DFT-r2SCAN gives Bi2RuTiO6 [C2/m] (at 4 GPa) an average DOS within approximately ±0.2 eV of the Fermi level of 0.300 states/eV per atom.
DFT-PBEsol predicts that ordered Mg₀.₂Cd₀.₄Zn₀.₄O [C222] has a R(589 nm) of 13.80 %, an index of refraction at 589 nm of 2.056, an Im(ñ) at 589 nm of 0.449, an index of refraction at 193 nm of 1.999 and an Im(ñ) at 193 nm of 0.627.
DFT-PBEsol predicts that an atomically thin sheet of GeSb₂Te₄ (uniaxially strained by +2% along a shortest lattice vector, transverse dimensions unchanged) (remark: doubtful: the gap is so narrow that the bands may be inverted) has an electron band mass of 0.10 m_e.
BLYP predicts that TiPtSi₂ [Pmmm] (uniaxial strain ∥ [010]: -1%) has an average DOS within approximately ±0.2 eV of the Fermi level of 0.554 states/eV per atom and a Fermi velocity averaged over the Fermi surface of 4.648 10⁵ m/s.